## Pd adatom on a free-standing 1H-NbS$_2$ monolayer containing a single top-layer S vacancy, where it lands from above, in a periodic sheet of 47 atoms
rev-vdW-DF2 results
work function Φ from the vacuum level on the atom's side: 6.06 eV

## amorphous InGaZnO$_4$ surface at a coverage of 6.9 OH per nm², Cl atom (in AlClHO; bonded to Al) of the adsorbed product of the step O-AlMeCl* + H2O → O-AlCl(OH)* + CH4 (earlier: AlMe2Cl monomer binds at O-H and loses Me as CH4), coverage 0.86 per nm²
r2SCAN+rVV10 results
remark: one small patch, and a learned potential made the glass; the surface is metastable, as it has a lower form; the product may have lower forms
Cl-Al bond distance: 2.12 Å
Δz above the uppermost heavy atom of the adsorbate-free surface: 3.0 Å

## H-covered Si(001)-2×1, reaction GeCl2(g) + H* → GeHCl2* (insertion in a surface bond) at a surface Ge atom next to Si, 2.36 nm² cell
transition-state theory on RPBE//r2SCAN+rVV10 results
remark: not checked against measurements
common logarithm of the reaction rate in s⁻¹ per open site under 1 Torr of reactant gas at 400 °C: -9.3
common logarithm of the reaction rate in s⁻¹ per open site under 1 Torr of reactant gas at 600 °C: -6.8
common logarithm of the reaction rate in s⁻¹ per open site under 1 Torr of reactant gas at 800 °C: -5.2
common logarithm of the reaction rate in s⁻¹ per open site under 1 Torr of reactant gas at 1000 °C: -4.1

## Ti_Si at the (131) twin boundary in C54 TiSi$_2$, one antisite atom per 0.73 nm², with a the shortest axis and c the longest
PBEsol results
remark: not checked against measurements
energy change on moving the solute from a substitutional site in bulk TiSi$_2$ to the most stable segregation site: -0.97 eV